Computed values

Task: estimate the r2SCAN result for TiGe3N5 [P3m1].
Answer: volume per atom 11.4 A^3/atom

Q: What does r2SCAN+U give for CuMgNi₂O₄ [I4/mcm]?
A: The volume per atom is 9.3 A^3/atom.

Q: What does r2SCAN give for FeGa₂Sn [C222₁]?
A: The volume per atom is 18.1 A^3/atom.

Task: estimate the r2SCAN+U+rVV10 result for Mn₂NF₃ [F4̄3m].
Answer: volume per atom 14.7 A^3/atom

Q: What does r2SCAN+rVV10 give for BiSnCl5 [P21/c]?
A: The volume per atom is 28.8 A^3/atom.

Task: estimate the r2SCAN result for Sr₅GeP₂ [P2₁/c].
Answer: volume per atom 32.3 A^3/atom

Q: What does r2SCAN give for ScZnCH [R-3m]?
A: The volume per atom is 10.8 A^3/atom.

Task: estimate the r2SCAN result for RbBa3CrTiRu2O12 [Cmme].
Answer: volume per atom 12.5 A^3/atom

Q: What does r2SCAN give for Ni₉N [P4/mmm]?
A: The volume per atom is 10.3 A^3/atom.

Task: estimate the r2SCAN result for Mo3Mn2C [P21].
Answer: volume per atom 13.7 A^3/atom

Q: What does r2SCAN give for RbTiCdAs₂ [Cmmm]?
A: The volume per atom is 28.1 A^3/atom.

Task: estimate the HSEsol result for RbCuFe₂Se₄ [P3₁].
Answer: volume per atom 24.5 A^3/atom

Q: What does r2SCAN give for MoMnC [P2₁/c]?
A: The volume per atom is 11.6 A^3/atom.

Task: estimate the r2SCAN result for Sr3LaScN4 [P21/c].
Answer: volume per atom 19.3 A^3/atom

Task: estimate the r2SCAN result for Ag₄TeO₅ [I4̄m2].
Answer: volume per atom 15.6 A^3/atom

Task: estimate the r2SCAN result for Ba₄CuN₃ [C2/m].
Answer: volume per atom 24.1 A^3/atom